DFT results

r²SCAN+D3(BJ) gives Sr₂IrO₄ in I4/mmm a net magnetization of 0.13 μB per atom. Experiment gives Sr2IrO4 (I41/acd) a saturation moment per atom of 0.02 μB (weak ferromagnetic net moment from canted spins).
rev-vdW-DF2 predicts that Ca₂MnCl₆ in R-3 has a net magnetization of 0.56 μB per atom.
HSE gives PtNi₇ in P-6m2 a net magnetization of 0.77 μB per atom.
GGA-PBEsol predicts that BaSrCaRuO6 in F-43m (remark: not the ground state) has a net magnetization of 0.19 μB per atom.
r²SCAN predicts that MnCo₅Al₆ in Cmmm has a net magnetization of 0.46 μB per atom.
DFT-LDA gives ReTe₂Cl₁₂ in P-1 (+2.4% [001] uniaxial strain) a net magnetization of 0.20 μB per atom.
HSE predicts that Cu₆Fe₂SnS₈ in P-4m2 (ε_biax = +1.5% in the (001) plane) (remark: not the ground state; doubtful: the run may have ended in a false, metastable or unconverged electronic or spin state) has a net magnetization of 0.44 μB per atom.
HSE03 predicts that Gadox (Gd₂O₂S) has a net magnetization of 2.80 μB per atom.